InGeSe<sub>3</sub> (P-31m, no. 162) / r2SCAN+SOC (remark: The undoped crystal's own electrons and holes change the coefficient by 10 μV/K or more up to 10¹⁸ per cm³ at 900 K, and the second set's often at heavier doping and lower temperature too. Those values hang on the gap, and on giving electrons and holes the same relaxation time. r2SCAN usually makes a gap too narrow. HSE06 gives these bands a gap of 1.38 eV) / intrinsic charge-carrier density (n<sub>i</sub>, 600 K) 1.5e+15 per cm³ / intrinsic charge-carrier density (n<sub>i</sub>, 900 K) 8.1e+16 per cm³
YBiO<sub>4</sub> (I4<sub>1</sub>/a, no. 88) / r2SCAN+SOC (remark: The undoped crystal's own electrons and holes change the coefficient by 10 μV/K or more up to 10¹⁸ per cm³ at 900 K, and the second set's often at heavier doping and lower temperature too. Those values hang on the gap, and on giving electrons and holes the same relaxation time. r2SCAN usually makes a gap too narrow. HSE06 gives these bands a gap of 2.52 eV) / intrinsic charge-carrier density (n<sub>i</sub>, 900 K) 3.7e+16 per cm³
Ge<sub>2</sub>SeS (Pmc2<sub>1</sub>, no. 26) / r2SCAN+SOC (remark: The undoped crystal's own electrons and holes change the coefficient by 10 μV/K or more up to 10¹⁸ per cm³ at 900 K, and the second set's often at heavier doping and lower temperature too. Those values hang on the gap, and on giving electrons and holes the same relaxation time. r2SCAN usually makes a gap too narrow. HSE06 gives these bands a gap of 1.51 eV) / intrinsic charge-carrier density (n<sub>i</sub>, 600 K) 7.8e+14 per cm³ / intrinsic charge-carrier density (n<sub>i</sub>, 900 K) 9.5e+16 per cm³
AlB2-type MgB<sub>2</sub> / r2SCAN+SOC (remark: The undoped crystal's own electrons and holes change the coefficient by 10 μV/K or more up to 10²¹ per cm³ at 300 K, up to 10²¹ at 600 K and up to 10²¹ at 900 K, and the second set's often at heavier doping and lower temperature too. Those values hang on the overlap, and on giving electrons and holes the same relaxation time. r2SCAN can close a real gap. HSE06 gives these bands no gap) / intrinsic charge-carrier density (n<sub>i</sub>, 300 K) 8.8e+21 per cm³ / intrinsic charge-carrier density (n<sub>i</sub>, 600 K) 8.8e+21 per cm³ / intrinsic charge-carrier density (n<sub>i</sub>, 900 K) 8.8e+21 per cm³
Ag2S (Cmcm) / r2SCAN+SOC / intrinsic charge-carrier density (n<sub>i</sub>, 900 K) 1.5e+16 per cm³
CaRh<sub>2</sub>Si<sub>2</sub> (I4/mmm, no. 139) / r2SCAN+SOC (remark: The undoped crystal's own electrons and holes change the coefficient by 10 μV/K or more up to 10²¹ per cm³ at 300 K, up to 10²¹ at 600 K and up to 10²¹ at 900 K, and the second set's often at heavier doping and lower temperature too. Those values hang on the overlap, and on giving electrons and holes the same relaxation time. HSE06 gives these bands no gap) / intrinsic charge-carrier density (n<sub>i</sub>, 300 K) 5.8e+21 per cm³ / intrinsic charge-carrier density (n<sub>i</sub>, 600 K) 5.8e+21 per cm³ / intrinsic charge-carrier density (n<sub>i</sub>, 900 K) 5.9e+21 per cm³
BiCu<sub>2</sub>AlSe<sub>4</sub> (I-42m, no. 121) / HSE06+SOC / intrinsic charge-carrier density (n<sub>i</sub>, 300 K) 2.5e+16 per cm³ / intrinsic charge-carrier density (n<sub>i</sub>, 600 K) 2.7e+18 per cm³ / intrinsic charge-carrier density (n<sub>i</sub>, 900 K) 1.6e+19 per cm³
Sc<sub>2</sub>Pt<sub>3</sub>Si<sub>2</sub> (Pbam, no. 55) / HSE06+SOC / intrinsic charge-carrier density (n<sub>i</sub>, 300 K) 5e+20 per cm³ / intrinsic charge-carrier density (n<sub>i</sub>, 600 K) 5.5e+20 per cm³ / intrinsic charge-carrier density (n<sub>i</sub>, 900 K) 6.3e+20 per cm³
Y2Ag2TeSe3 (Cm) / r2SCAN+SOC / intrinsic charge-carrier density (n<sub>i</sub>, 600 K) 8.5e+14 per cm³ / intrinsic charge-carrier density (n<sub>i</sub>, 900 K) 5.8e+16 per cm³
β-As<sub>2</sub>Te<sub>3</sub> (R-3m, no. 166) / HSE06+SOC / intrinsic charge-carrier density (n<sub>i</sub>, 300 K) 6.1e+15 per cm³ / intrinsic charge-carrier density (n<sub>i</sub>, 600 K) 9.9e+17 per cm³ / intrinsic charge-carrier density (n<sub>i</sub>, 900 K) 8.5e+18 per cm³
pyrite-type PtBi2 (Pa-3) / r2SCAN+SOC (remark: The undoped crystal's own electrons and holes change the coefficient by 10 μV/K or more up to 10²¹ per cm³ at 300 K, up to 10²¹ at 600 K and up to 10²¹ at 900 K, and the second set's often at heavier doping and lower temperature too. Those values hang on the overlap, and on giving electrons and holes the same relaxation time. HSE06 gives these bands no gap) / intrinsic charge-carrier density (n<sub>i</sub>, 300 K) 3.6e+20 per cm³ / intrinsic charge-carrier density (n<sub>i</sub>, 600 K) 4.5e+20 per cm³ / intrinsic charge-carrier density (n<sub>i</sub>, 900 K) 5.9e+20 per cm³
TeS (P1, no. 1) / HSE06+SOC / intrinsic charge-carrier density (n<sub>i</sub>, 600 K) 1.4e+14 per cm³ / intrinsic charge-carrier density (n<sub>i</sub>, 900 K) 2.5e+16 per cm³